Formula  Case  Theory  Remark  Transition level above valence band (0/-1) [eV]  Transition level below conduction band (0/-1) [eV]
3R-MoS2  point defect Cr_Mo  DD-RSH-CAM  less sure for a partly filled d or f shell; this method missed its lab check  0.68  0.70